{"compound": "W₂MoSi₆", "space_group": "C222", "system": "(001) facet, 13.3 Å thick film", "method": "GGA-PBEsol", "electron work function [eV]": 4.35}
{"compound": "Hf₂TiCN₂", "space_group": "I4/mmm", "system": "(001) facet, 6.9 Å thick film", "method": "r²SCAN+SOC", "electron work function [eV]": 2.18}
{"compound": "CaFe₂PAs", "space_group": "I4mm", "system": "(100) facet, 3.8 Å thick film", "method": "GGA-PBE", "remark": "doubtful", "electron work function [eV]": 3.86}
{"compound": "RhCo", "space_group": "R-3m", "system": "(11-20) facet, 5.3 Å thick film", "method": "GGA-PBE", "electron work function [eV]": 4.50}
{"compound": "TiCl₃", "system": "sheet", "method": "GGA-PBE", "electron work function [eV]": 5.17}
{"compound": "WVO4", "space_group": "Cmmm", "system": "(100) surface, 9.9 Å film", "method": "GGA-PBEsol", "remark": "not the ground state", "electron work function [eV]": 4.53}
{"compound": "NbP", "space_group": "I4₁md", "system": "(110) facet, 10.6 Å thick film", "method": "WC", "electron work function [eV]": 3.93}
{"compound": "ordered Hf₀.₂₅Zr₀.₇₅", "space_group": "P6₃/mmc", "system": "(0001) facet, 7.6 Å thick film", "method": "GGA-PBEsol", "electron work function [eV]": 4.36}
{"compound": "hexagonal close-packed Zn", "system": "(10-10) facet, 6.8 Å thick film", "measured": "Zn (P63/mmc): work function 4.31 eV (293 K, photoelectric threshold)", "method": "DFT-LDA", "electron work function [eV]": 4.40}
{"compound": "Hf₂NbN₃", "space_group": "Cmcm", "system": "(001) facet, 4.5 Å thick film", "method": "r²SCAN+rVV10", "electron work function [eV]": 3.22}
{"compound": "Ni₃Sn₄", "space_group": "C2/m", "system": "(001) facet, 15.0 Å thick film", "method": "GGA-PBE", "electron work function [eV]": 4.40}
{"compound": "SrAlGeH", "space_group": "P3m1", "system": "(11-20) facet, 6.4 Å thick film", "method": "optB88-vdW", "electron work function [eV]": 4.16}